First-principles data

Crystal, Theory, Remark, Result
amorphous Hf0.6Ta0.4O2.2 on Ga2AsP, r²SCAN with hybrid band edges, a learned potential made the glass; this method failed its lab check, electron barrier from Ga2AsP into Hf0.6Ta0.4O2.2 1.275 eV; hole barrier from Ga2AsP into Hf0.6Ta0.4O2.2 2.821 eV
Hf0.6Al0.4O1.31N0.33 deposited on 4H-SiC, r²SCAN with hybrid band edges, a learned potential made the glass, hole barrier from 4H-SiC into Hf0.6Al0.4O1.31N0.33 1.276 eV
monoclinic NbTe2 (20-1)/monoclinic Hf2Te (100) stack, r²SCAN+rVV10, -, W_sep 1.09 J/m²; minimum distance across the interface d_min 2.83 Å; work function of NbTe2 minus that of Hf2Te 0.91 eV
orthorhombic FeSe2 (010)/hexagonal MoTe2 (0001) stack, r²SCAN+rVV10, -, W_sep 0.31 J/m²; minimum distance across the interface d_min 3.48 Å; interface dipole 0.23 eV
cubic Mo (110)/cubic HfW2 (110) stack, r²SCAN+rVV10, -, W_sep 5.29 J/m²; minimum distance across the interface d_min 2.64 Å; work function of Mo minus that of HfW2 0.57 eV
Pnma SrIn2O4(001) on R-3m Th3N4(0001), r²SCAN+rVV10, -, W_sep 1.34 J/m²; minimum distance across the interface d_min 2.24 Å; interface dipole -0.98 eV
rhombohedral Ga3PO7 (11-20) grown on SiC (100) [F-43m], r²SCAN+rVV10 with HSE06 band edges, -, hole barrier from Ga3PO7 into SiC -2.67 eV; electron barrier from SiC into Ga3PO7 0.58 eV
Cd3Mn electrode on Al2O3, r²SCAN with HSE06 band edges, a learned potential made the glass; doubtful, p-type Schottky barrier 4.528 eV
Ni (111) coating on Mg2SiO4 (100) (olivine type), r²SCAN+rVV10, -, interfacial spacing d 2.19 Å
NiAl (110) coating on Sc2O3 (110) (bixbyite type), r²SCAN+rVV10, -, interfacial spacing d 2.12 Å
hexagonal TaB2 (0001)/hexagonal GaN (10-10) stack, r²SCAN+rVV10, -, minimum distance across the interface d_min 2.07 Å; interface dipole 0.55 eV
F-43m TiCoSb(110) on I4mm BaSrTi2O6(100) [perovskite (110)], r²SCAN+rVV10 with HSE06 band edges, -, hole barrier from TiCoSb into BaSrTi2O6 2.98 eV; electron barrier from BaSrTi2O6 into TiCoSb 1.08 eV